formula  space group  system  theory  remark  result
hexagonal MgHCl  P63/mmc, #194  -  WC  -  calculated energy gap 3.00 eV
rhombohedral In3Al4P4As3  R3m, #160  -  MACE-MPA-0 (machine-learned potential)  -  modulus of rigidity (Hill average) 31.24 GPa; VRH-averaged elastic modulus E 82.26 GPa; C11 125.1 GPa; C12 53.93 GPa; C13 44.40 GPa; C33 137.5 GPa
tetragonal Ca3Sc2O6  I4/mmm, #139  -  DFT-r2SCAN  -  volume 13.7 Å^3/atom
trigonal WV3S2Se6  P3m1, #156  -  DFT-HSE06  -  electronic density of states near the Fermi level (within about 0.4 eV) 0.079 states/eV per atom; spin polarization around the Fermi energy 49.25 %; maximum local spin moment 1.268 μ_B
Pt2Mg3  P-3m1  -  HSE12s  -  lowest zone-center optical phonon frequency (negative if imaginary) 86.63 cm^-1
tetragonal Zr6RuRh  I4/mmm, #139  -  DFT-HSE06  -  B_0 127 GPa
cubic AuPF6  F-43m, #216  -  DFT (LDA)  -  calculated energy gap 1.01 eV
cubic Fe3Sn  Pm-3n, #223  -  PET-OMat-S (machine-learned potential)  -  B_0 116 GPa
tetragonal CaCuFeGe2  I-4m2, #119  (001) plane strained biaxially by -1.2%  DFT-r2SCAN  not the ground state  calculated energy gap 0.00 eV
ErAuAg  I4mm  -  DFT-r2SCAN  -  net spin moment 0.96 μ_B/atom
tetragonal Sc3Ag2In  P4/mmm, #123  -  BEEF-vdW  -  C33 86.88 GPa; C44 49.48 GPa; Poisson's ratio (Voigt–Reuss–Hill average) 0.312; v_L (polycrystal) 4.299 km s⁻¹; isotropic aggregate V_S 2.248 km s⁻¹; Debye characteristic temperature from elastic data 269.5 K
triclinic C9H6AuClN3PS3  P-1, #2  -  BLYP+D3(BJ)  doubtful: the result may owe much to the strain of another method's geometry  hole conductivity effective mass (directional harmonic mean) 4.088 mₑ
monoclinic Sc6SiTe4S  C2/m, #12  -  DFT-HSE06  -  calculated energy gap 0.00 eV
rhombohedral B2AsSb  R3m, #160  -  revPBE0  -  calculated energy gap 1.99 eV
rhombohedral MnH12TeO9  R3, #146  under 3 GPa  DFT-PBEsol  -  net spin moment 0.22 μ_B/atom
triclinic ZnSc3AsTe4  P1, #1  -  PET-OMAD-S (machine-learned potential)  -  lowest zone-center optical phonon frequency (negative if imaginary) 26.69 cm^-1